First-principles data

compound, system, theory, remark, result
clean Co(0001) surface, "surface Co atom (bonded to 9 Co, and to Si of the adsorbate; level with the adsorbate-free surface's top heavy atom) beside reacted SiI4 (split into Si (on Co) and 4 × I (on Co)), coverage = 1.19/nm2", r²SCAN ΔSCF on r²SCAN+rVV10 geometries, "its lab check passed, but had no case like this; other products may be lower; about the mean of a spin-split line", Co 2p3/2 CLS relative to the substrate component -0.05 eV; initial-state Co 2p3/2 chemical shift referenced to the substrate signal -0.11 eV; relaxation contribution to the Co 2p3/2 chemical shift with respect to the substrate peak 0.06 eV
surface-hydroxylated (0001) α-Al₂O₃ (areal density of bridging OH = 15.3 nm⁻²), "Co atom (in C2CoO2; bonded to 2 C, and to 2 O of the surface) of the adsorbed product of the step O-H* + CoCp(CO)2 → O-Co(CO)2* + CpH, coverage = 0.73/nm2", PBEsol ΔSCF on r²SCAN+rVV10 geometries, "not checked against measurements; the product may have lower forms; less sure, as electrons probably drifted into a level that the hole pulls down; less sure for a transition metal in a compound", Co 2p3/2 core-electron binding-energy shift compared with Co bonded to 7 C in isolated gas-phase CoCp(CO)2 -1.71 eV
clean Cu(111) surface, "Co atom (bonded to 3 C and N, and to 3 Cu of the surface) of intact adsorbed Co(CO)3(NO), coverage = 1.14/nm2", RPBE ΔSCF on r²SCAN+rVV10 geometries, not checked against measurements; less sure for a transition metal in a compound, work-function-corrected Co 2p3/2 binding-energy shift (φ of the adsorbate-free surface added) relative to Co coordinated by N and 3 C in the free Co(CO)₃(NO) molecule -3.34 eV